formula	method	remark	migration barrier of the Al_Mo–V_Mo complex in the [310] direction [eV]	migration barrier of the Al_Mo–V_Mo complex in the [-130] direction [eV]	Al interstitial(cy) migration barrier along [310] [eV]	Al interstitial(cy) migration barrier along [-130] [eV]
Al diffusion along the Σ5 (001) twist grain boundary in bcc Mo	DFT-r2SCAN	this method missed its lab check	1.18	1.18	1.56	1.56